GAM run on MgPdGa in Pnma, No. 62, (010) surface, 4.2 Å film (remark: doubtful: it includes the strain energy of another functional's geometry) finished: surface energy = 1.0 J/m²
optB86b-vdW run on BaCu4P2 in C2/m, (110) surface, 11.4 Å film (remark: doubtful: it includes the strain energy of another functional's geometry) finished: surface energy = 1.1 J/m²
DFT (PBEsol) run on Au5In2Sb2 in P-3m1, (0001) surface, 13.6 Å film finished: surface energy = 1.0 J/m²
DFT (LDA) run on Ga2SSe2 in Cm, No. 8, (010) surface, 11.3 Å film (remark: doubtful: it includes the strain energy of another functional's geometry) finished: surface energy = 0.4 J/m²
hybrid DFT (HSE06) run on W4Mo4Cr in Fmmm, No. 69, (010) surface, 18.7 Å film (remark: doubtful: it includes the strain energy of another functional's geometry) finished: surface energy = 3.6 J/m²
hybrid DFT (HSE06) run on BaAg2 in P6/mmm, No. 191, (11-20) surface, 7.2 Å film (remark: doubtful: it includes the strain energy of another functional's geometry) finished: surface energy = 0.6 J/m²
PET-OMat-S+D3(BJ) (machine-learned potential) run on In3GaAl2N6 in C2, No. 5, (100) surface, 9.9 Å film finished: surface energy = 2.0 J/m²
hybrid DFT (HSE06) run on Mg3BN3 in P4/mmm, No. 123, (110) surface, 8.7 Å film finished: surface energy = 0.8 J/m²
r²SCAN+rVV10 run on TiV2Cr in P4/mmm, No. 123, (110) surface, 8.3 Å film finished: surface energy = 2.6 J/m²
hybrid DFT (HSE06) run on ordered In0.25Ga0.75 in I4/mmm, No. 139, (100) surface, 4.1 Å film (remark: doubtful: it includes the strain energy of another functional's geometry) finished: surface energy = 0.6 J/m²
optB88-vdW run on BaPt4Si4 in I4/m, No. 87, (001) surface, 9.2 Å film (remark: doubtful: it includes the strain energy of another functional's geometry) finished: surface energy = 1.1 J/m²
DFT (r2SCAN) run on Pt8Ag in I4/mmm, No. 139, (100) surface, 10.1 Å film finished: surface energy = 2.0 J/m²
SevenNet-0 (machine-learned potential) run on Co3Si in I4/mcm, (101) surface, 6.0 Å film (remark: doubtful) finished: surface energy = 1.7 J/m²
DFT (r2SCAN) run on Tl2HfSe3 in P21/m, (010) surface, 7.9 Å film finished: surface energy = 0.3 J/m²
DFT (PBEsol) run on Hf2NiGeSi in C2/m, (010) surface, 7.7 Å film finished: surface energy = 2.5 J/m²
DFT (PBEsol) run on MgZn3SeTe3 in Cm, No. 8, (010) surface, 6.4 Å film finished: surface energy = 0.3 J/m²
HSEsol run on Ti2NbGe6 in C222, No. 21, (001) surface, 20.2 Å film (remark: doubtful: it includes the strain energy of another functional's geometry) finished: surface energy = 2.0 J/m²
DFT (r2SCAN) run on La2Ni2Ga in Cmmm, No. 65, (100) surface, 3.9 Å film finished: surface energy = 1.0 J/m²
hybrid DFT (HSE06) run on UB12 in Fm-3m, No. 225, (001) surface, 11.1 Å film (remark: doubtful: it includes the strain energy of another functional's geometry) finished: surface energy = 4.2 J/m²
hybrid DFT (HSE06) run on YbPd2Si in Pnma, No. 62, (010) surface, 3.4 Å film (remark: doubtful: it includes the strain energy of another functional's geometry) finished: surface energy = 1.3 J/m²
hybrid DFT (HSE06) run on MnCu3Al6 in P3m1, No. 156, (11-20) surface, 4.1 Å film (remark: doubtful: it includes the strain energy of another functional's geometry) finished: surface energy = 1.0 J/m²
DFT (PBEsol) run on Rh3Ga in I4/mmm, No. 139, (100) surface, 3.8 Å film finished: surface energy = 2.3 J/m²
DFT (r2SCAN) run on GdMn2Si2 in I4/mmm, (100) surface, 3.9 Å film finished: surface energy = 1.7 J/m²
hybrid DFT (HSE06) run on Cs2GeCl5Br in I4mm, No. 107, (100) surface, 3.7 Å film finished: surface energy = 0.1 J/m²